Task: estimate the r²SCAN+rVV10 result for KLiRuBr6 (P312).
Answer: average Bader volume per K atom 22.1 Å³, average Bader volume per Li atom 3.7 Å³, average Bader volume per Ru atom 14.1 Å³ and average Bader volume per Br atom 37.8 Å³

Q: What does r²SCAN+U+rVV10 shifted to the HSE06 gap give for CrMnKCl₆ (#163)?
A: The refractive index extrapolated to infinite wavelength is 1.76, the ε_∞ is 3.10, the real part of the complex refractive index at 589 nm is 1.80, the long-wavelength birefringence is 0.028, the Δn at 589 nm is 0.034 and the V_d is 25.